Simulation summary

compound & space group & case & theory & remark & result \\
\hline
Ga3Al2Sb5 & I-4m2 & (100) surface, 4.4 Å film & GGA-PBE & - & average distance from each atom to its closest neighbor 2.645 angstrom; slab thickness d between the centres of the outermost atoms 2.853 angstrom; minimum nearest-neighbour distance 2.641 angstrom \\
rock-salt SnSe(110) surface & - & thickness t = 4.2 Å & GGA-PBEsol & - & average distance from each atom to its closest neighbor 2.746 angstrom; slab thickness d between the centres of the outermost atoms 2.044 angstrom; minimum nearest-neighbour distance 2.746 angstrom \\
Al4Co3Ru(110) surface & P4/mmm, no. 123 & thickness t = 4.1 Å & GGA-PBEsol & - & average distance from each atom to its closest neighbor 2.448 angstrom; slab thickness d between the centres of the outermost atoms 2.249 angstrom; minimum nearest-neighbour distance 2.433 angstrom \\
MnTe(110) surface & Fm-3m, no. 225 & thickness t = 9.9 Å & GGA-PBEsol & not the ground state & average distance from each atom to its closest neighbor 2.721 angstrom; slab thickness d between the centres of the outermost atoms 7.971 angstrom; minimum nearest-neighbour distance 2.678 angstrom \\
Si2CGe(11-20) surface & R3m, no. 160 & thickness t = 5.2 Å & GGA-PBE & - & average distance from each atom to its closest neighbor 2.007 angstrom; slab thickness d between the centres of the outermost atoms 4.768 angstrom; minimum nearest-neighbour distance 1.810 angstrom \\
Al3N2As & - & (100) slab, about 10 Å thick, orientation given in the ordered crystal's axes, with phosphorus in place of the outermost arsenic & GGA-PBE & - & average distance from each atom to its closest neighbor 1.966 angstrom; distance between the outermost atomic planes 9.507 angstrom; minimum distance d_min from a substitution site to any atom in the rest of the slab 2.342 angstrom \\
ceria (CeO2) & - & (111) facet, thickness t = 6.2 Å & GGA-PBEsol & - & average distance from each atom to its closest neighbor 2.295 angstrom; slab thickness d between the centres of the outermost atoms 4.579 angstrom; minimum nearest-neighbour distance 2.278 angstrom \\
orthorhombic BaCl2 & Pnma & (001) surface, 4.7 Å film & GGA-PBEsol & - & average distance from each atom to its closest neighbor 3.011 angstrom; slab thickness d between the centres of the outermost atoms 3.123 angstrom; minimum nearest-neighbour distance 3.003 angstrom \\
Pb3Se2Te & C2/c & (010) surface, 19.8 Å film & r²SCAN & - & average distance from each atom to its closest neighbor 3.017 angstrom; slab thickness d between the centres of the outermost atoms 18.30 angstrom; minimum nearest-neighbour distance 2.896 angstrom \\
ordered Hf0.5Ti0.5C(10-10) surface & R-3m, no. 166 & thickness t = 4.6 Å & GGA-PBE & - & average distance from each atom to its closest neighbor 2.069 angstrom; slab thickness d between the centres of the outermost atoms 4.024 angstrom; minimum nearest-neighbour distance 1.983 angstrom \\
ordered Ba0.5Sr0.5F2(11-20) surface & R-3m, no. 166 & thickness t = 4.3 Å & GGA-PBE & - & average distance from each atom to its closest neighbor 2.455 angstrom; slab thickness d between the centres of the outermost atoms 2.325 angstrom; minimum nearest-neighbour distance 2.412 angstrom \\
YLaO3(11-20) surface & P-3m1, no. 164 & thickness t = 7.6 Å & GGA-PBEsol & - & average distance from each atom to its closest neighbor 2.215 angstrom; slab thickness d between the centres of the outermost atoms 6.046 angstrom; minimum nearest-neighbour distance 2.101 angstrom \\